First-principles data

Formula & System & Method & Remark & s-orbital spin population in the atom's PAW sphere [electrons] & p-electron spin moment of the atom within its PAW sphere [electrons] \\
\hline
amorphous InGaZnO4 of low density (5.53 g/cm³) & O atom (neighbours Ga at 1.84 Å (which has 4 O), Ga at 1.85 Å (4 O), In at 2.17 Å (3 O); 2.86 Å from the defect) at an O vacancy holding one H (charge 0; as H on metal; the missing O was bonded to 4 In; nearest metals In at 2.2 Å, In at 2.3 Å, In at 2.6 Å, In at 2.7 Å and Ga at 3.6 Å) & HSE06 on r2SCAN geometries & a learned potential made the glass; this form is never the stable one in HSE06 & 0.013 & 0.057 \\
amorphous Ga-Zn oxide (Ga:Zn = 2:1) & O atom (neighbours Ga at 1.88 Å (which has 3 O), Ga at 1.90 Å (5 O), Zn at 2.04 Å (5 O); 3.01 Å from the defect) at an O vacancy (charge +1; the missing O was bonded to 2 Ga and 1 Zn; nearest metals Ga at 1.9 Å, Zn at 2.2 Å, Ga at 2.7 Å, Ga at 3.1 Å and Ga at 3.3 Å) & LAK on r2SCAN geometries & a learned potential made the glass; this form is never the stable one in HSE06 & 0.005 & 0.059 \\
amorphous indium gallium oxide with an atomic In:Ga ratio of 1:2 & O atom (neighbours Ga at 1.85 Å (which has 4 O), Ga at 1.97 Å (4 O), Ga at 2.35 Å (5 O), In at 2.42 Å (6 O); 2.65 Å from the defect) at an O vacancy (charge +1; the missing O was bonded to 1 In and 2 Ga; nearest metals Ga at 2.0 Å, In at 2.0 Å, Ga at 2.5 Å, Ga at 3.0 Å and Ga at 3.4 Å) & LAK on r2SCAN geometries & a learned potential made the glass; this form is never the stable one in HSE06 & 0.005 & 0.046 \\